DFT results

- initially clean, siloxane-terminated α-quartz SiO<sub>2</sub>(0001) with 1.4 O/nm² replaced by F (2 F per O), in-plane supercell area: 1.44 nm2: r2SCAN+rVV10 mean Bader charge before the modification (surface Si bonded to 1 F of the added atoms) 3.35 e, mean Bader charge after the modification (surface Si bonded to 1 F of the added atoms) 3.37 e, mean length of the intact back bonds to O before the modification (surface Si bonded to 1 F of the added atoms) 1.609 Å, mean length of the intact back bonds to O after the modification (surface Si bonded to 1 F of the added atoms) 1.605 Å
- 4H-SiC(0001), with one H on each top Si atom, after adsorbing 12.2 O per nm², in-plane supercell area: 0.98 nm2: r2SCAN+rVV10 (remark: a rebuilt layer, which a real surface needn't reach; on the hexagonally stacked one of this polytype's two terraces) mean Bader charge before the modification (surface Si bonded to 1 O of the added atoms) 2.88 e, mean Bader charge after the modification (surface Si bonded to 1 O of the added atoms) 3.04 e, mean length of the intact back bonds to C before the modification (surface Si bonded to 1 O of the added atoms) 1.882 Å, mean length of the intact back bonds to C after the modification (surface Si bonded to 1 O of the added atoms) 1.871 Å
- initially clean bixbyite In<sub>2</sub>O<sub>3</sub>(111) after adsorption of 6.8 HCl/nm², in-plane supercell area: 1.78 nm2: r2SCAN+rVV10 (remark: a rebuilt layer, which a real surface needn't reach) mean Bader charge before the modification (surface In bonded to 1 Cl of the added atoms) 1.90 e, mean Bader charge after the modification (surface In bonded to 1 Cl of the added atoms) 1.94 e, mean length of the intact back bonds to O before the modification (surface In bonded to 1 Cl of the added atoms) 2.153 Å, mean length of the intact back bonds to O after the modification (surface In bonded to 1 Cl of the added atoms) 2.174 Å
- GaN(0001) with 75% of the surface Ga atoms terminated by OH and 25% by H<sub>2</sub>O, after adsorption of 7.6 HF/nm², in-plane supercell area: 1.05 nm2: r2SCAN+rVV10 (remark: a rebuilt layer, which a real surface needn't reach; the polar slab has an unscreened field; the starting surface has a lower form) mean Bader charge before the modification (surface O bonded to 1 H of the added atoms) -1.27 e, mean Bader charge after the modification (surface O bonded to 1 H of the added atoms) -1.28 e
- bromine-modified amorphous InGaZnO<sub>4</sub> (bare starting surface, 3.4 substitutions/nm², each replacing one O with 2 Br), in-plane supercell area: 1.16 nm2: r2SCAN+rVV10 (remark: a rebuilt layer, which a real surface needn't reach; one patch of a glass that a learned potential made) mean Bader charge before the modification (surface Zn bonded to 1 Br of the added atoms) 1.30 e, mean Bader charge after the modification (surface Zn bonded to 1 Br of the added atoms) 1.26 e, mean length of the intact back bonds to O before the modification (surface Zn bonded to 1 Br of the added atoms) 1.981 Å, mean length of the intact back bonds to O after the modification (surface Zn bonded to 1 Br of the added atoms) 1.944 Å
- hydroxylated anatase TiO2(001), with 4.7 terminal OH per nm², after adsorbing 4.7 HCl per nm², 1.28 nm² cell: r2SCAN+rVV10 mean Bader charge before the modification (surface Ti bonded to 1 Cl of the added atoms) 2.31 e, mean Bader charge after the modification (surface Ti bonded to 1 Cl of the added atoms) 2.34 e, mean length of the intact back bonds to O before the modification (surface Ti bonded to 1 Cl of the added atoms) 1.911 Å, mean length of the intact back bonds to O after the modification (surface Ti bonded to 1 Cl of the added atoms) 1.948 Å
- O-covered cubic TaN(100) at a coverage of 1.3 O atoms/nm², starting from the clean surface, in-plane supercell area: 0.77 nm2: r2SCAN+rVV10 (remark: a rebuilt layer, which a real surface needn't reach; the starting surface has a lower form) mean Bader charge before the modification (surface Ta bonded to 1 O of the added atoms) 1.90 e, mean Bader charge after the modification (surface Ta bonded to 1 O of the added atoms) 2.51 e, mean length of the intact back bonds to N before the modification (surface Ta bonded to 1 O of the added atoms) 2.220 Å, mean length of the intact back bonds to N after the modification (surface Ta bonded to 1 O of the added atoms) 2.211 Å
- a-HfO<sub>2</sub> (initially 6.7 OH/nm²) with 6.7 OH/nm² replaced by F, in-plane supercell area: 1.20 nm2: r2SCAN+rVV10 (remark: a rebuilt layer, which a real surface needn't reach; one patch of a glass that a learned potential made) mean Bader charge before the modification (surface Hf bonded to 1 F of the added atoms) 2.71 e, mean Bader charge after the modification (surface Hf bonded to 1 F of the added atoms) 2.72 e, mean length of the intact back bonds to O before the modification (surface Hf bonded to 1 F of the added atoms) 2.149 Å, mean length of the intact back bonds to O after the modification (surface Hf bonded to 1 F of the added atoms) 2.136 Å